Calculated properties

RPBE on rescaled r2SCAN geometries predicts that interstitial N in Mo3Si in Pm-3n (under 1 bar each of NH3 and H2, if no compound forms) (remark: not checked against measurements) has a base-10 logarithm of the solid solubility of nitrogen at 100 °C in atoms per matrix atom of -40.2, a base-10 logarithm of the solid solubility of nitrogen at 400 °C in atoms per matrix atom of -21.4 and a base-10 logarithm of the solid solubility of nitrogen at 800 °C in atoms per matrix atom of -12.5.
PBEsol on rescaled r2SCAN geometries gives N at an interstitial site in RuTi in Pm-3m (under 1 bar each of NH3 and H2, if no compound forms) (remark: not checked against measurements; beyond the dilute limit, so only a formal value) a base-10 logarithm of the solid solubility of nitrogen at 800 °C in atoms per matrix atom of -0.8.